Computed values

Q: What does r2SCAN+SOC give for a C dopant on a B site (C_B) in V5BGe3 (space group P63/mcm) (site fraction 1/4)?
A: The density of states within about 0.4 eV of the Fermi level is 0.739 states/eV per atom.

Task: estimate the r²SCAN result for a Hf dopant on a Ga site (HfGa) in Heusler FeCo2Ga (Hf doping level: 12.5%).
Answer: density of states within about 0.4 eV of the Fermi level 0.427 states/eV per atom, spin polarisation near the Fermi level -13.01 %, net spin moment of the cell 41.56 μB and largest spin moment on one atom 3.022 μB